First-principles data

The (100) surface of YSc2In3N6 (space group C2/m) (7.0 Å film) was studied in r2SCAN meta-GGA, where its γ_surf equals 1.25 J/m^2.

Within PET-OMat-S (machine-learned potential), the (110) surface of TaTiRu2 (space group P4/mmm) (4.3 Å film) is found to have a γ_surf of 2.20 J/m^2.

Within PBE+D3, the (001) surface of KO4Cl (space group Pnma) (11.2 Å film) (remark: doubtful: it includes the strain energy of another functional's geometry) is found to have a γ_surf of 0.24 J/m^2.

The (110) surface plane of PdSe2 (palladium diselenide) (space group Pa-3, no. 205) (6.6 Å thick layer) was studied in DFT-LDA (remark: doubtful: it includes the strain energy of another functional's geometry), where its γ_surf equals 0.78 J/m^2.

The (010) surface plane of CrMnAs2 (space group Pmc2_1, no. 26) (6.1 Å thick layer) was studied in DFT (PBEsol), where its γ_surf equals 2.28 J/m^2.

The (0001) surface of Mg3Au (space group P63/mmc) (4.2 Å film) was studied in revPBE+D3(BJ) (remark: doubtful: it includes the strain energy of another functional's geometry), where its γ_surf equals 1.37 J/m^2.

The (111) surface plane of YB6 (yttrium hexaboride) (space group Pm-3m, no. 221) (4.7 Å thick layer) was studied in PET-OMat-S (machine-learned potential), where its γ_surf equals 1.49 J/m^2.

Within DFT (PBE), the (11-20) surface plane of TiNbN2 (space group P-6m2, no. 187) (8.9 Å thick layer) is found to have a γ_surf of 2.57 J/m^2.

When Cu (Fm-3m) is measured, the mean surface energy is 1.65 J/m² (solid-vapor). Within EAM (force field), the (001) surface plane of Cu (copper) (7.1 Å thick layer) is found to have a γ_surf of 1.31 J/m^2.

The (100) surface plane of epsilon-Ag3Sn (9.6 Å thick layer) was studied in DFT (PBE) (remark: doubtful: it includes the strain energy of another functional's geometry), where its γ_surf equals 0.49 J/m^2.

Within DFT (PBEsol), the (110) surface of LaCu2In (space group Fm-3m) (4.8 Å film) is found to have a γ_surf of 1.03 J/m^2.

Within DFT-LDA, the (110) surface of RuCuAl2 (space group Cmme) (8.7 Å film) (remark: doubtful: it includes the strain energy of another functional's geometry) is found to have a γ_surf of 1.96 J/m^2.